Computed values

According to a mean-field microkinetic model on rev-vdW-DF2 (worse than guessing on published processes), Mo deposition on an Mo(110) substrate by thermal ALD with sequential exposures to MoBr₄ and then SiH(CH₃)₃ (doses: 10 Pa for 2 s then 100 Pa for 10 s, with 5 s purges) (remark: this model missed its lab check; saturation is unsure, as dense layers rebuild the surface; no growth of Mo, with solid C favoured; that may be false, as this functional puts deposition too far uphill) has a net Mo atom uptake per ALD cycle at 200 °C of 0.00 atoms/nm², a net Mo atom uptake per ALD cycle at 300 °C of 0.00 atoms/nm² and a net Mo atom uptake per ALD cycle at 400 °C of 0.00 atoms/nm².
According to PBEsol ΔSCF on r2SCAN geometries, the F interstitial complexed with a substitutional C impurity at the O site in quartz (SiO₂) (P3₂21) (charge -1, atom: C with 1 F at 1.46 Å and 2 Si at 1.74 Å, part of the defect) (remark: such values missed their lab check) has a C 1s XPS chemical shift vs. C on the Si site (q = 0) of -9.60 eV.
According to HSE06-D3(BJ)//r2SCAN+rVV10, MoO2Cl2 adsorbed on a full inhibitor layer of (dimethylamino)trimethylsilane (bound by SiMe3(NMe2) + H* → SiC3H9* + C2H7N; 3.4 per nm²), less one molecule per cell, on amorphous InGaZnO₄ surface bearing 6.9 OH groups per nm² (1.16 nm² periodic slab model) (remark: not checked against measurements; one patch of a glass that a learned potential made; the slab has a lower form) has a ΔE_ads for the molecularly adsorbed state (negative = stable) of -1.55 eV.
According to transition-state theory on ωB97M-V//r2SCAN+rVV10, the reaction HfCl4 → HfCl3* + Cl* on amorphous HfO₂ surface bearing 6.7 OH groups per nm² (10 Pa gas pressure, 1.19 nm² cell) (remark: r2SCAN+rVV10 missed its lab check on sticking probabilities; one patch of a glass that a learned potential made) has a log10 of the rate constant from the adsorbed state in s⁻¹ at 250 °C of 7.3.
At the DFT-LDA level, perovskite SrTiO3 with 1 Bi for Sr and 1 Li for Sr in 8 formula units (lowest arrangement found, stress-free, space group Pmm2, pseudocubic axes a ≤ b ≤ c) (remark: not checked against measurements; its symmetry isn't settled) shows a lattice constant a of 3.832 Å, a b of 3.856 Å, a cell parameter along the c axis of 3.891 Å, a volume per f.u. of 57.49 Å^3 and an average inter-octahedral bond angle at the shared anions of 167.0 °.
At the ωB97M-V//ωB97X-D3(BJ) level, the gas-phase dissociation CF2I⁺ → CFI⁺ + F (remark: not checked against measurements) shows an energy change on dissociation at 0 K of 5.45 eV.
At the hybrid DFT (HSE06) level, an O vacancy near the interface of the (001) face of monoclinic ZrO₂ on amorphous SiO₂ (1.5 Å into monoclinic ZrO₂ from interface 1, site bonded to 3 Zr) (remark: one site in one model; one charge is only metastable; this method missed its lab check) shows an ε_vert(-2→-1) − E_VBM(monoclinic ZrO₂) of 4.60 eV, a structural relaxation energy after vertical charging, q = -2 to q = -1 of 0.91 eV and a mass-weighted structural difference between the equilibrium geometries in charge states -1 and -2 of 3.0 amu^½ Å.
At the HSE06-D3(BJ)//r2SCAN+rVV10 level, the reaction NH2* + OctPO3H2 → C8H18O3P* + NH3 (OctPO3H2 = octylphosphonic acid) on amorphous Si₃N₄ surface with 4.3 NH₂ nm⁻² and 4.3 NH nm⁻² (2.33 nm² periodic slab model) (remark: not checked against measurements; its edge-sharing tetrahedra may be unusually reactive; one patch of a glass that a learned potential made; the slab has a lower form) shows an overall reaction energy, separated reactants to separated products (annealed surface) of -1.56 eV.
At the hybrid DFT (HSE06) level, the Ni interstitial complexed with a substitutional Al impurity in Si-I (charge 0, spin 1/2, about Cs symmetry, nucleus: Si with 1 Ni at 2.31 Å, 3 Si at 2.34 to 2.37 Å and 1 Al at 2.56 Å, 2.31 Å from the atom with the most spin, mean of 2 alike) (remark: the isotropic part lacks core polarization) shows an eigenvalue of A(²⁹Si) closest to zero of 4.41 MHz, a ²⁹Si A-tensor principal component of second-largest magnitude of 7.63 MHz and a ²⁹Si HF tensor principal value Aii (largest in magnitude) of -27.1 MHz.
According to r2SCAN-D4//ωB97X-D3(BJ), the gas-phase dissociative electron attachment e⁻ + Si(iBu)Cl2 → SiCl2 + iBu⁻ (remark: not checked against measurements) has a 0 K thermochemical threshold energy of 2.11 eV.
According to DFT (r2SCAN), Mn at the (10-12)[1-210] symmetric tilt grain boundary in hcp Ru (substituting for Ru 3.4 Å from the boundary plane, one solute atom per 0.69 nm²) (remark: this method missed its lab check) has a segregation energy ΔE_seg from a bulk Ru substitutional site (negative if bound) of -0.09 eV.
According to DFT (r2SCAN), a Zn atom (bonded to 4 O at 2.01 to 2.02 Å) in amorphous In-Ga-Zn-O (In:Ga:Zn = 2:1:3) (undefected host, quenched structure no. 1) (remark: such values missed their lab check; a learned potential made the glass) has a ⁶⁷Zn quadrupolar coupling constant C_Q of -15.7 MHz and an asymmetry ηQ of the quadrupole coupling tensor of 0.29.